Computed values

When PtHfSi [F-43m] (pressurized to 16 GPa) is calculated with DFT-PBE, the lattice constant a is 5.935 Å, the ρ_calc is 12.77 g/cm^3, the ⟨dNN⟩ is 2.570 Å and the mean bond length between the Pt site and its 8 nearest neighbours is 2.570 Å. We ran DFT (LDA) on ScB₃N₄ [P-6m2] and found that its DOS within ~0.2 eV of EF is 0.133 states/eV per atom. When In₂Au₃Sb [C2/m] is calculated with DFT-PBE, the ρ_calc is 11.51 g/cm^3, the ⟨dNN⟩ is 2.921 Å, the lattice constant a is 8.878 Å, the unit-cell parameter b is 5.327 Å, the length of lattice vector c is 5.853 Å and the lattice angle β of the conventional cell is 100.8 °. We ran DFT-PBE on PdPtFeMn [Pmmm] and found that its DOS within ~0.4 eV of EF is 0.796 states/eV per atom and its largest atomic spin magnetic moment is 3.349 Bohr magnetons. We ran PET-OMat-S (machine-learned potential) on NaCl-type BaTe (under uniaxial strain of -2.4% in the [001] direction) and found that its strain energy is 5.696 meV atom⁻¹ and its uniaxial normal stress (compression negative) is -1.791 GPa. When InGaSb2 [P3m1] is calculated with PET-OMat-S+D3(BJ) (machine-learned potential), the volume per atom is 32.0 Å³ per atom. We ran optB86b-vdW on SnSi3O8 [R3m] and found that its electron effective mass m* is 0.73 m_0. We ran MACE-MPA-0+D3(BJ) (machine-learned potential) on HfSSe [P2/m] ((100) plane strained biaxially by -3%) and found that its lowest q = 0 optical phonon frequency ν_opt (minus sign if imaginary) is 55.59 1/cm.